- In2SbBi (11-20) (R3m, no. 160), 4.8 Å slab: PW91 ionization potential 4.47 eV
- Rb4FeSbCl12 (P4/mmm, no. 123), neutral interstitial antimony, vs. pure elements, 36 atoms/cell: PBE formation energy -1.73 eV
- Ga2Al2N3Sb (Pm), neutral Sb-on-Ga antisite (next to 1 N), 32-atom cell, from the pure elements: PET-OMat-S (machine-learned potential) formation energy 0.77 eV
- GaAlN2 (11-20) (P3m1, no. 156), 4.7 Å slab: PBE+D3(BJ) electron affinity 3.78 eV
- Ti2MoWH2 (Cm, no. 8), neutral boron interstitial, 24 atoms/cell: PBEsol largest shift of a host atom 1.346 Å
- Sn4Se3S5 (Cm, no. 8), two-dimensional (2D) nanosheet, layer number N = 1: PBE+D3 (remark: doubtful: it includes the strain energy of another functional's geometry) formation energy -0.35 eV/atom
- CdZn3SeSTe2 (Cm, no. 8): PET-OMAD-S (machine-learned potential) formation energy -0.51 eV/atom
- Ac4O4Br3Cl (I4mm, no. 107): PBE0 computed band gap 6.30 eV
- HfTiNbN3 (Imm2, no. 44): PBEsol formation energy -1.71 eV/atom
- Sn2Ge3Si3 (Cm): PBE lattice constant a 13.85 Å, lattice constant b 4.098 Å, lattice constant c 7.236 Å, β of the conventional cell 99.96 °
- SnCdSe2 (P4/mmm, no. 123), aluminum substitutional on cadmium, site fraction 1/8: PBEsol density of states within about 0.4 eV of the Fermi level 0.193 states/eV per atom
- SiPb (11-20) (P6_3mc, no. 186), 6.6 Å slab: PBE (remark: doubtful) density of states within about 0.2 eV of the Fermi level 0.450 states/eV per atom
- PbSbS2Br (C2/m, no. 12): r²SCAN formation energy -0.63 eV/atom
- AgAl5 (001) (P2/m, no. 10), 6.9 Å slab: r²SCAN work function 4.10 eV
- GaAl3As2SbP (Pm, no. 6), neutral interstitial arsenic, 32 atoms/cell: PBE0 (remark: doubtful) net spin moment of the cell 0.000 μB, largest spin moment on one atom 0.000 μB
- HfTiSe2Te2 (P3m1): LAK (remark: doubtful) density of states within about 0.4 eV of the Fermi level 0.219 states/eV per atom
- PtNiSi2 (Pmc2_1, no. 26): PBEsol density of states within about 0.2 eV of the Fermi level 0.238 states/eV per atom
- NbCo2 (I4_1/amd, no. 141): PBE lattice constant a 4.757 Å, lattice constant c 6.727 Å, density 9.196 g/cm³, mean distance to the nearest neighbour 2.515 Å, mean distance from Nb to its 16 nearest neighbours 2.820 Å
- GeIn2Te4 (R3m), Br substituting for Te (next to 3 Ge and 3 In), 25% Br: r²SCAN+rVV10 lattice constant a 4.198 Å, lattice constant c 42.45 Å, mean distance from the doped site to its 6 nearest neighbours 3.241 Å, change in volume per atom 3.134 %
- Mg17La2 (P63/mmc), Cd substituting for Mg (12-fold site), 1 in 34: PBE+D3(BJ) (remark: doubtful: it includes the strain energy of another functional's geometry) substitution energy -0.33 eV
- YZrCl2 (R3m, no. 160), two-dimensional (2D) nanosheet, 2 layers thick: LDA computed band gap 0.00 eV
- AgAl (11-20) (R-3m, no. 166), 7.3 Å slab: PBE+D3(BJ) density of states within about 0.2 eV of the Fermi level 0.337 states/eV per atom
- InGa2P3 (010) (Imm2, no. 44), 17.7 Å slab: MACE-MPA-0 (machine-learned potential) surface energy 0.65 J/m2
- WMoS3Se (Cm, no. 8): r²SCAN hole mass (harmonic mean over directions) 0.686 m_e